Simulation summary

Ba-substituted perovskite SrZrO3 (4 Ba on Sr sites per 8 formula units), one quasi-random cell, stress-free, space group Pmm2 / r²SCAN+rVV10 (remark: not checked against measurements) / average bond length dav of Sr 2.770 Å / shortest nearest-neighbour bond length at Sr sites 2.566 Å / effective coordination number (ECN) of strontium 9 / maximum displacement of strontium atoms from their ideal sites 0.11 Å / average bond length dav of Ba 2.883 Å / shortest nearest-neighbour bond length at Ba sites 2.691 Å
gas-phase dissociative ionization e⁻ + MoCl(OEt) → MoCl + OEt⁺ (rearranged) + 2 e⁻ / B2GP-PLYP-D3(BJ)//ωB97X-D3(BJ) (remark: not checked against measurements) / thermochemical threshold Eth(0 K) 9.98 eV
Si-O bond-breaking step in the hydrolysis of Zr silicate by liquid water (cluster model Si(OH)3-OZr(OH)3), 3 further explicit waters, in pure water, an alternative to the lowest path found, associative path / PBE0-D3(BJ)/SMD//B3LYP-D4 (remark: this method missed its lab check; the metal has fewer neighbors than in many solids, so may react far more easily than its film; the metal may hold too few waters; forms with a further bridge, which can be much lower, were left out) / ΔG‡(25 °C, largest rise from reactants or any earlier minimum) 84.9 kJ mol⁻¹
the gas-phase reaction [Cu(OAc)]2 → 2 Cu(OAc) / a collision-limit estimate on PBE0-D3(BJ) (remark: not checked against measurements) / log10(k∞,max/s⁻¹) at 200 °C -20.2 / log10(k∞,max/s⁻¹) at 300 °C -13.2 / log10(k∞,max/s⁻¹) at 400 °C -8.2